Simulation summary

CsCu3S2 (P-3m1)
functional: r²SCAN with spin–orbit coupling
valence spin splitting: 0.00 meV
valence spin splitting coefficient α: 0.00 eV Å
conduction spin splitting: 0.00 meV
conduction spin splitting coefficient α: 0.00 eV Å

Na4CdTeO6 (C2)
functional: HSE
computed least direct gap: 3.68 eV
computed band gap with spin-orbit coupling: 3.63 eV
computed least direct gap with spin-orbit coupling: 3.67 eV

monoclinic BaN3W (P2, monoclinic)
functional: r²SCAN shifted to the HSE06 gap
refractive index at 589 nm (along b): 2.49
refractive index at 589 nm (at 22° from a): 2.80
refractive index at 589 nm (at 29° from c): 4.52

tetragonal PaRb3S8 (I-42m, tetragonal)
functional: r²SCAN+rVV10
nearest neighbours (S–S): 2.09 Å
nearest neighbours (Pa–S): 2.69 Å
nearest neighbours (Rb–S): 3.23 Å

tetragonal BaPa2Rb2S7 (I4/mmm, tetragonal)
functional: r²SCAN+rVV10 shifted to the HSE06 gap
refractive index at 589 nm (across c): 2.59
refractive index at 589 nm (along c): 2.61

rhombohedral AlLa3Ni8 (R3m, rhombohedral)
functional: r²SCAN
resistivity times mean free path along worst axis: 38.4 ×10⁻¹⁶ Ω m²

triclinic K8(H6TeO6)(P8O24)·2H2O (P-1, triclinic)
functional: r²SCAN
energy above hull: 26 meV/atom
cohesive energy: 4.54 eV/atom
density: 2.55 g/cm³
formation energy with spin-orbit coupling: -1.990 eV/atom

monoclinic Co2Sn5 (C2/c, monoclinic)
functional: r²SCAN
states at the Fermi level per eV per atom of its element (Co 3d): 0.78
states at the Fermi level per eV per atom of its element (Sn 5s): 0.064
states at the Fermi level per eV per atom of its element (Sn 5p): 0.30

CoSn(PO4)2 (P21/m)
functional: r²SCAN+U
mean Bader basin volume (Co): 9.8 Å³
mean Bader basin volume (Sn): 10.1 Å³
mean Bader basin volume (P): 2.8 Å³
mean Bader basin volume (O): 14.7 Å³

tetragonal BaClLaO2 (P4mm, tetragonal)
functional: r²SCAN+rVV10
nearest neighbours (La–O): 2.32 Å
nearest neighbours (Ba–O): 2.61 Å
nearest neighbours (La–Cl): 2.97 Å

PuICl6 (C2/m)
functional: r²SCAN+rVV10
band centre from the valence band top (filled shells, Cl 3p): -2.58 eV

NdIrGe (Pnma)
functional: r²SCAN
electrons per atom (filled shells, Nd 5d): 2.2
band centre from the Fermi level (filled shells, Nd 5d): -2.66 eV
electrons per atom (filled shells, Ir 5d): 8.1
band centre from the Fermi level (filled shells, Ir 5d): -2.61 eV
electrons per atom (filled shells, Ge 4s): 1.4
band centre from the Fermi level (filled shells, Ge 4s): -9.12 eV